DFT results

Ba3B6SnGeO16 (space group P1) by DFT-PBE (remark: doubtful: it includes the strain energy of another functional's geometry) => enthalpy of formation -2.42 eV per atom
Bi4Sn3GeO14 (space group R-3m) by DFT-PBE => enthalpy of formation -1.47 eV per atom